Computed values

trigonal PbGe15 (#156) by PBE (remark: doubtful: it includes the strain energy of another functional's geometry) → ΔHf 0.10 eV/atom
trigonal HgSiBi2 (#156) by MACE-MPA-0 (machine-learned potential) → ΔHf 0.32 eV/atom
orthorhombic Li2TaNbO6 (#25) by PBEsol → ΔHf -2.65 eV/atom
cubic PbSrTiZrO6 (#216) by PBE (remark: doubtful: it includes the strain energy of another functional's geometry) → ΔHf -2.77 eV/atom
tetragonal MnIrGa2 (#123) by PBEsol → ΔHf -0.25 eV/atom
LaVNbO6 (C2) by PBE+U → ΔHf -3.19 eV/atom
monoclinic SrVN2 (#14) by WC (remark: doubtful: it includes the strain energy of another functional's geometry) → ΔHf -1.20 eV/atom
hexagonal Y2MnP3 (#194) by PBE → ΔHf -0.84 eV/atom
tetragonal InGaSbN3 (#107) by PBE → ΔHf 0.54 eV/atom
monoclinic Ge8Si7C (#8) by LDA → ΔHf 0.13 eV/atom
rhombohedral Au3Zn2 (#166) by PBE → ΔHf -0.06 eV/atom
trigonal CdZn3O4 (#156) by SevenNet-l3i5 (machine-learned potential) → ΔHf -1.30 eV/atom
hexagonal tungsten silicide by PBEsol → ΔHf -0.40 eV/atom [measured: WSi2 (tetragonal, I4/mmm): formation enthalpy -22.4 kcal/mol]
monoclinic Y2AlN3 (#12) by PET-OMat-S (machine-learned potential) → ΔHf -1.33 eV/atom
tetragonal Cu2GePSb (#99) by PET-MAD-S 1.6 (machine-learned potential) → ΔHf 0.16 eV/atom
monoclinic Mg5ZnS5Se (#3) by LDA → ΔHf -1.29 eV/atom